Computed values

GaIn₃S₆ (space group P1)
functional: PET-OMat-S+D3(BJ) (machine-learned potential)
Debye temperature derived from elastic moduli: 236.7 K

copper indium disulfide (space group Pnma)
functional: DFT-PBEsol
Debye temperature derived from elastic moduli: 292.8 K
lab value: CuInS2 (I-42d): Debye temperature 264 K (bulk)

GaTl₂Hf (space group Fmmm)
functional: DFT-r2SCAN
Debye temperature derived from elastic moduli: 199.2 K

InZrSc (space group I4mm)
functional: DFT-PBEsol
Debye temperature derived from elastic moduli: 298.9 K

Rh₅V₃ (space group Amm2)
functional: DFT-PBEsol
Debye temperature derived from elastic moduli: 485.0 K

AlNiCoNb (space group F4̄3m)
functional: DFT-PBEsol
Debye temperature derived from elastic moduli: 361.8 K

RuW₂HfO₈ (space group Cmm2)
functional: DFT-PBEsol
Debye temperature derived from elastic moduli: 498.1 K

Pt₄SrBa₃Te₄ (space group C2/m)
functional: DFT-r2SCAN
Debye temperature derived from elastic moduli: 192.5 K

Li2BaSiSTe3 (space group Cm)
functional: PET-OMat-S (machine-learned potential)
Debye temperature derived from elastic moduli: 180.1 K

Sn₃AuSb (space group P2₁/c)
functional: DFT-PBEsol
Debye temperature derived from elastic moduli: 145.4 K

Pu₄O₄ICl₃ (space group I4mm)
functional: SevenNet-0 (machine-learned potential)
Debye temperature derived from elastic moduli: 166.1 K

Ba₂N₂At (space group C2/c)
functional: DFT-PBEsol
Debye temperature derived from elastic moduli: 193.4 K

MgBaAsH (space group P4/nmm)
functional: DFT (LDA)
Debye temperature derived from elastic moduli: 288.1 K

YbLaSe₂S (space group Cmc2₁)
functional: DFT-r2SCAN
Debye temperature derived from elastic moduli: 231.7 K

La₄PS₃ (space group I4/mmm)
functional: DFT-PBEsol
Debye temperature derived from elastic moduli: 324.4 K

Pb₂Ru (space group I4/mcm)
functional: DFT-HSE06
Debye temperature derived from elastic moduli: 221.4 K